Calculated properties

BaZnAl2 [R-3m, #166], (11-20) surface plane, t_film = 4.3 Å by PBEsol => electronic density of states near the Fermi level (within about 0.2 eV) 0.749 states/eV per atom
SrAu6Si [R-3m, #166], (11-20) surface plane, t_film = 10.1 Å by r2SCAN => electronic density of states near the Fermi level (within about 0.2 eV) 0.279 states/eV per atom
Fe2Pt2Ni5, (100) film, about 12 Å thick (on the ordered crystal's own axes), with Co for the outermost Ni by LDA => electronic density of states near the Fermi level (within about 0.2 eV) 1.106 states/eV per atom, electron spin polarization in an energy window around E_F -63.26 %, largest single-site spin moment (m_max) 2.677 μB
TiNbSe [P4/nmm, #129] by rVV10 => electronic density of states near the Fermi level (within about 0.2 eV) 0.654 states/eV per atom, arithmetic mean of the Voigt and Reuss shear moduli 39.42 GPa, isotropic Young's modulus in the Voigt–Reuss–Hill (VRH) scheme 98.84 GPa, second-order elastic constant C11 195.4 GPa, second-order elastic constant C12 76.72 GPa, second-order elastic constant C13 27.93 GPa
Sc5Al3 [P4/mmm, #123], (110) surface plane, t_film = 6.6 Å by LDA => electronic density of states near the Fermi level (within about 0.2 eV) 1.332 states/eV per atom
ordered CoGa0.8Al0.2 [P4/mmm, #123], (110) surface plane, t_film = 8.0 Å by LDA => electronic density of states near the Fermi level (within about 0.2 eV) 0.802 states/eV per atom
LaIn3Bi2 [C2/c], (001) surface, 13.8 Å film by r2SCAN+SOC (remark: doubtful) => electronic density of states near the Fermi level (within about 0.2 eV) 0.395 states/eV per atom
MgSc3Ir2 [P4/mmm, #123], (110) surface plane, t_film = 8.8 Å by mBEEF (remark: doubtful) => electronic density of states near the Fermi level (within about 0.2 eV) 0.840 states/eV per atom
TiAlNb2C4 [C2/m, #12], (010) surface plane, t_film = 4.6 Å by HSE06 => electronic density of states near the Fermi level (within about 0.2 eV) 0.322 states/eV per atom
Ti2NbAl3 [Cmmm, #65], (100) surface plane, t_film = 9.9 Å by MS-PBEl => electronic density of states near the Fermi level (within about 0.2 eV) 0.722 states/eV per atom
Sr2Ni3 [Immm, #71], (100) surface plane, t_film = 4.2 Å by BLYP => electronic density of states near the Fermi level (within about 0.2 eV) 1.974 states/eV per atom
Pt2Cu3 [P4_2/m, #84], (110) surface plane, t_film = 8.2 Å by PBEsol => electronic density of states near the Fermi level (within about 0.2 eV) 0.632 states/eV per atom
WVS4 [Cm, #8], atomically thin sheet, 2L by rev-vdW-DF2 => electronic density of states near the Fermi level (within about 0.2 eV) 0.529 states/eV per atom
Sc5AsSe4 [Immm, #71] by PBEsol => electronic density of states near the Fermi level (within about 0.2 eV) 0.514 states/eV per atom, arithmetic mean of the Voigt and Reuss shear moduli 47.71 GPa, isotropic Young's modulus in the Voigt–Reuss–Hill (VRH) scheme 121.8 GPa, VRH Poisson's ratio 0.277, longitudinal acoustic velocity (polycrystalline average) 5.453 km s⁻¹, transverse elastic wave velocity in the polycrystal 3.030 km s⁻¹
V8Ir [I4/mmm, #139], (110) surface plane, t_film = 18.8 Å by r2SCAN+SOC => electronic density of states near the Fermi level (within about 0.2 eV) 1.065 states/eV per atom
CaRu2C2 [I4/mmm], (100) surface, 3.8 Å film by TM => electronic density of states near the Fermi level (within about 0.2 eV) 0.491 states/eV per atom
HoNiGe2 [Cmcm, #63] by HSEsol => electronic density of states near the Fermi level (within about 0.2 eV) 0.310 states/eV per atom, electron spin polarization in an energy window around E_F 0.96 %, largest single-site spin moment (m_max) 4.044 μB
BaRu2Ge2 [Fddd, #70], (100) surface plane, t_film = 9.5 Å by HSE06 => electronic density of states near the Fermi level (within about 0.2 eV) 0.406 states/eV per atom
Zr2TaS6 [C2/m, #12] by r2SCAN => electronic density of states near the Fermi level (within about 0.2 eV) 0.322 states/eV per atom
Mn2CoAl2B2 [Cmmm, #65] by HSE12s (remark: doubtful: the run may have ended in a false, metastable or unconverged electronic or spin state) => electronic density of states near the Fermi level (within about 0.2 eV) 0.242 states/eV per atom, electron spin polarization in an energy window around E_F -40.90 %, largest single-site spin moment (m_max) 1.378 μB
CrMn2C [Cmcm, #63], (110) surface plane, t_film = 12.6 Å by PBEsol (remark: doubtful) => electronic density of states near the Fermi level (within about 0.2 eV) 0.923 states/eV per atom, electron spin polarization in an energy window around E_F 1.57 %, largest single-site spin moment (m_max) 3.130 μB
Ba4Rh2AuZn [P-6m2, #187] by r2SCAN+rVV10 => electronic density of states near the Fermi level (within about 0.2 eV) 0.778 states/eV per atom
Y5PdAl4 [P4/mmm] by vdW-DF2 => electronic density of states near the Fermi level (within about 0.2 eV) 0.379 states/eV per atom
PtSbSe [Pmn21], (010) surface, 20.7 Å film by BEEF-vdW => electronic density of states near the Fermi level (within about 0.2 eV) 0.490 states/eV per atom